Simulation summary

rhombohedral AlGaO₆Y₂ in R3; BLYP (remark: doubtful); hole mass (harmonic mean over directions) 1.868 m_e
Ga3ScO6 in Cm, -3.6% biaxial strain in the (001) plane; DFT (PBEsol); hole mass (harmonic mean over directions) 2.829 m_e; energy relative to the unstrained cell 26.83 meV/atom; mean in-plane stress, positive in tension -9.707 GPa
monoclinic GeN₈Si₂Sn₃ in Pm, [010] axis strained uniaxially by -1.5%; optB88-vdW (remark: doubtful); hole mass (harmonic mean over directions) 1.512 m_e
monoclinic Bi₂Ge₂STe₄ in Cm; WC (remark: doubtful: the gap is so narrow that the bands may be inverted); hole mass (harmonic mean over directions) 0.374 m_e
tetragonal Ba₂O₆SnTi in P4/mmm, [001] axis strained uniaxially by +1.2%; DFT (r2SCAN) (remark: doubtful); hole mass (harmonic mean over directions) 1.167 m_e
GeSi5N8 in I-4; DFT (PBE) (remark: doubtful); hole mass (harmonic mean over directions) 1.337 m_e
hexagonal AuCuK₆O₂ in P6̄m2; PBE+D3(BJ) (remark: doubtful); hole mass (harmonic mean over directions) 3.312 m_e
pyrargyrite (Ag₃S₃Sb), pressurized to 0.5 GPa; PW91; hole mass (harmonic mean over directions) 0.526 m_e
trigonal AlAs₄Ga₃ in P3m1, pressurized to 2 GPa; DFT-LDA; hole mass (harmonic mean over directions) 0.147 m_e
rhombohedral C₂SiZr in R3m; rSCAN; hole mass (harmonic mean over directions) 0.777 m_e
monoclinic MoS₄W in Pm, (001) in-plane biaxial strain of +2.25%, no out-of-plane cell relaxation; DFT-LDA; hole mass (harmonic mean over directions) 0.615 m_e
WTeMo2O12 in P4, -0.75% biaxial strain in the (100) plane; DFT (r2SCAN) (remark: doubtful); hole mass (harmonic mean over directions) 1.806 m_e
monoclinic CO₈Sn₃ in C2; DFT (r2SCAN); hole mass (harmonic mean over directions) 3.049 m_e
monoclinic GeO₈Si₃ in C2/m; DFT (r2SCAN); hole mass (harmonic mean over directions) 1.257 m_e
Ge6STe5 in P1, +1.5% biaxial strain in the (001) plane; DFT (PBEsol) (remark: doubtful: the gap is so narrow that the bands may be inverted); hole mass (harmonic mean over directions) 0.175 m_e
tetragonal AlNaTe₂ in I4/mcm, uniaxial [100] strain of +4.5%, laterally clamped; DFT (PBE); hole mass (harmonic mean over directions) 0.822 m_e; energy relative to the unstrained cell 3.897 meV/atom; uniaxial stress, positive in tension 0.840 GPa
Cd3ZnSe4 in P3m1, +3% uniaxial strain along [11-20]; PW91; hole mass (harmonic mean over directions) 0.196 m_e
orthorhombic GeO₄Sn in Cmmm, +3% isotropic strain within the (010) plane; DFT (r2SCAN); hole mass (harmonic mean over directions) 1.401 m_e; energy relative to the unstrained cell 36.34 meV/atom; mean in-plane stress, positive in tension 17.26 GPa
Cu2CaO2 in C2/c, on the lattice of Cu2PbO2; DFT (PBE) (remark: doubtful); hole mass (harmonic mean over directions) 1.290 m_e
MgPbHfTiO6 in F-43m; DFT (PBEsol) (remark: doubtful); hole mass (harmonic mean over directions) 1.630 m_e
ReS₄V, ultrathin sheet, biaxially strained in plane by -2%; DFT (PBEsol) (remark: doubtful); hole mass (harmonic mean over directions) 0.869 m_e
monoclinic AlGaIn₂O₆ in Cm, under +3.38% shear between [100] and [010]; DFT (PBEsol) (remark: doubtful: the differences between the cells may be largely numerical noise or rounding); hole mass (harmonic mean over directions) 6.707 m_e
cubic CsORb in F4̄3m, -0.5% isotropic strain within the (001) plane; DFT (PBEsol) (remark: doubtful); hole mass (harmonic mean over directions) 2.320 m_e
WMoO6 in P4212; DFT (PBE) (remark: doubtful: the gap is so narrow that the bands may be inverted); hole mass (harmonic mean over directions) 1.737 m_e
SnSi4C5 in P3m1; r²SCAN+D3(BJ); hole mass (harmonic mean over directions) 0.603 m_e
rhombohedral F₄LiSc in R3̄m, under +3% shear between [0001] and [11̄00]; LAK (remark: doubtful); hole mass (harmonic mean over directions) 2.462 m_e
tetragonal Se₂Si in I4̄2d, constrained to the SiS₂ lattice; GLLB-SC; hole mass (harmonic mean over directions) 0.433 m_e
rhombohedral Cd₂GeO₆Sn in R3, +2.4% isotropic strain within the (0001) plane; DFT (PBE) (remark: doubtful); hole mass (harmonic mean over directions) 3.036 m_e; energy relative to the unstrained cell 13.08 meV/atom
tetragonal HfO₆Pb₂Ti in I4mm, +2% isotropic strain within the (100) plane; DFT (r2SCAN); hole mass (harmonic mean over directions) 0.554 m_e; mean in-plane stress, positive in tension 4.389 GPa
ZnCdSc4Se8 in C2, on the lattice of ZnCdIn4Se8; DFT (PBEsol) (remark: doubtful); hole mass (harmonic mean over directions) 2.683 m_e
SnSi2S6 in C2; PW91; hole mass (harmonic mean over directions) 1.741 m_e
trigonal S₂Se₂SnTi in P3m1, constrained to the HfSnS₂Se₂ lattice; DFT (PBE); hole mass (harmonic mean over directions) 0.180 m_e